Calculated properties

According to HSE06 on r2SCAN geometries, an O atom (bonded to 3 Ga at 1.85 to 1.89 Å) in melt-quenched amorphous InGaZnO<sub>4</sub> (quench rate 3 K/ps) (non-defective cell, melt-quench realization 5) (remark: such values missed their lab check; a learned potential made the glass) has a nuclear quadrupole coupling constant C_Q of ¹⁷O of 5.67 MHz.